Computed values

Sc2AsSe (space group R-3m) by r²SCAN => atomic volume 20.5 Å^3/atom
LaMg3NiIn (space group No. 63) by GGA-PBE => atomic volume 23.0 Å^3/atom